Calculated properties

## FeTa3S6 (P6322), (10-11) surface, ending in Ta over S, S, Ta, S, S, Ta, S, S, Ta, S and Fe
DFT-r2SCAN results
work function: 4.43 eV

## Pt5InP (P4/mmm), (100) surface, ending in Pt3P over Pt2In
DFT-r2SCAN results
work function: 5.41 eV

## Gd2Tl (P63/mmc), (0001) surface, ending in Gd over GdTl
DFT-r2SCAN results
work function: 2.45 eV

## NdNiAl(11-20) surface (P-62m), terminated by 2 Al over 3 Ni
DFT-r2SCAN results
work function: 4.02 eV

## Zn2SnSiP4(101) surface (I-4), terminated by Zn over P
DFT-r2SCAN results
work function: 5.06 eV

## Cu6MgO8(111) surface (Fm-3m), terminated by O over 3 Cu
DFT-r2SCAN results
work function: 4.75 eV

## Co3Ni(111) surface (Pm-3m), terminated by Co3Ni over Co3Ni
DFT-r2SCAN results
work function: 4.98 eV

## TbNi2B2C(112) surface (I4/mmm), terminated by B over TbNi2C
DFT-r2SCAN results
work function: 4.02 eV

## ErRhSn (P-62m), (11-21) surface, ending in Rh over Sn
DFT-r2SCAN results
work function: 4.26 eV

## Ca3YSe4(201) surface (Cmmm), terminated by Ca3YSe4 over Ca3YSe4
r2SCAN+rVV10 results
work function: 2.27 eV

## beta-ZrSi(010) surface (Cmcm), terminated by Si over Zr
DFT-r2SCAN results
work function: 4.50 eV

## MnSiON (Pca21), (001) surface, ending in half a plane of O over MnN
DFT-r2SCAN results
work function: 3.98 eV

## La2PS(001) surface (P4/mmm), terminated by LaS over LaP
r2SCAN+rVV10 results
work function: 2.14 eV

## beta'-Mo9O26(100) surface, terminated by MoO2 over O
DFT-r2SCAN results
work function: 5.01 eV

## Cu3MnS4 (I-42m), (112) surface, ending in Cu3Mn over 4 S
DFT-r2SCAN results
work function: 5.70 eV

## SrAu4Al8Si(103) surface (P4mm), terminated by a half-occupied layer of Al over Al, Al and Si
DFT-r2SCAN results
work function: 4.19 eV

## CsCl-type TiFe(100) surface, terminated by a half-occupied layer of Fe over Ti
DFT-r2SCAN results
work function: 3.82 eV

## LaRh2SnGe (P4/nmm), (101) surface, ending in La over RhSn
DFT-r2SCAN results
work function: 3.32 eV

## Th2Tl(110) surface (I4/mcm), terminated by Th over 2 Tl
DFT-r2SCAN results
work function: 3.13 eV

## PtSbS(100) surface (P213), terminated by SbS over Pt
DFT-r2SCAN results
work function: 4.97 eV

## La2Y3Si4(001) surface (P21/c), terminated by Y over La
DFT-r2SCAN results
work function: 2.83 eV

## VW3 (Fm-3m), (111) surface, ending in V over W
DFT-r2SCAN results
work function: 3.88 eV

## Er2Pd2In(100) surface (P4/mbm), terminated by Pd over Er
DFT-r2SCAN results
work function: 3.75 eV

## AuCu3-type YbSn3(100) surface, terminated by YbSn over 2 Sn
DFT-r2SCAN results
work function: 3.20 eV